crystal & symmetry & system & functional & result \\
\hline
SrAg4Zn & P3m1 & Y at the Sr position, substituted fraction x = 1/9 & r2SCAN meta-GGA & DOS within ~0.4 eV of EF 0.386 states/eV per atom \\
CuAl2-type Ta2Ni & I4/mcm & Au substituting for Ni, 1 in 8 & r2SCAN meta-GGA & DOS within ~0.4 eV of EF 0.807 states/eV per atom \\
Sr5Pb3F & Fmmm & - & N12 & DOS within ~0.4 eV of EF 0.545 states/eV per atom \\
Y3NiSn5 & P31m & - & HSE06 hybrid DFT & DOS within ~0.4 eV of EF 0.472 states/eV per atom \\
HfTaNb2C4 & R3m & O at the C position (next to 3 Hf and 3 Nb), substituted fraction x = 1/16 & HSE06 hybrid DFT & DOS within ~0.4 eV of EF 0.221 states/eV per atom \\
Mg4Au2Ag3 & P-3m1 & - & HSE06 hybrid DFT & DOS within ~0.4 eV of EF 0.239 states/eV per atom \\
PdSe & P42/m & Ga substituting for Pd (site 2 of 3), 1 in 16 & DFT (PBEsol) & DOS within ~0.4 eV of EF 0.228 states/eV per atom \\
LaLu3Cr4C2Si4 & Amm2 & - & DFT (PBEsol) & DOS within ~0.4 eV of EF 0.817 states/eV per atom; enthalpy of mixing ΔH_mix from the I4/mmm end members La2Cr2CSi2 and Lu2Cr2CSi2 31.52 meV per atom \\
ZrIrCo & Imma & - & DFT (PBEsol) & DOS within ~0.4 eV of EF 1.153 states/eV per atom \\
Cu4TlS3 & P4/mmm & neutral Cu self-interstitial, supercell of 32 atoms & r2SCAN meta-GGA & DOS within ~0.4 eV of EF 0.421 states/eV per atom \\
6R-tantalum disulfide & R3m & - & optB86b-vdW & DOS within ~0.4 eV of EF 0.523 states/eV per atom \\
CdAs4 & P21/c & Se at the As position (4-fold site), substituted fraction x = 1/24 & HSE06 hybrid DFT & DOS within ~0.4 eV of EF 0.145 states/eV per atom \\